[r2SCAN] a stack of Al2O3 on Ga-terminated GaSb(001), interface 2, the lower cation-terminated (001) face of GaSb against Al2O3 (remark: one small model of the interface; the same calculation in HSE06 missed its lab check): valence-band offset between GaSb and amorphous Al₂O₃, positive when the GaSb VBM is higher = 3.19 eV, electron barrier height from the GaSb CBM to the amorphous Al₂O₃ CBM = 0.98 eV
[ωB97M-V/SMD//B3LYP-D4] the aqueous cleavage of the Hf-O bond of Hf(OH)3-OHf(OH)3 (a cluster model of HfO2) by HCl, 3 further explicit waters, etchant at 1 mol/L, its parts already together, a path on which the metal first binds the new group (remark: this method missed its lab check; includes the metal's uptake of water; the metal may hold too few waters; forms with a further bridge, which can be much lower, were left out): Gibbs free energy of the reactant complex relative to the separated reactants at 25 °C = -118.6 kJ mol⁻¹, Gibbs free energy of the first transition state (Hf-Cl bond formation) relative to the separated reactants at 25 °C = -107.7 kJ mol⁻¹, G(intermediate) − G(separated reactants) at 25 °C (bond intact, new non-aqua ligand on the metal) = -147.6 kJ mol⁻¹, G(TS2) − G(separated reactants) for the Hf–O bond-breaking step at 25 °C = -90.5 kJ mol⁻¹, Gibbs free energy of the product complex relative to the separated reactants at 25 °C = -98.2 kJ mol⁻¹
[ωB97M-V/SMD//B3LYP-D4] first transition state in the aqueous cleavage of the In-N bond of [In(OH)3-NH2]⁻ (a cluster model of InN in an alkali) by HF with H3O⁺, 3 further explicit waters, etchant at 1 mol/L, its parts already together, a path on which the metal first binds the new group; at this point: In-F forms: WBI of the In–N bond to the leaving group = 0.39, partial charge on the central In from IAO population analysis = 1.60 e, charge of the departing N atom in the intrinsic atomic orbital basis = -0.80 e, Wiberg bond index of the forming In–F bond = 0.10
[ωB97M-V//ωB97X-D3(BJ)] gas-phase ion-pair dissociation e⁻ + RuF₄ → RuF₃⁺ + F⁻ + e⁻ (remark: not checked against measurements; a ground state's spin is unsure): 0 K thermochemical threshold energy = 10.66 eV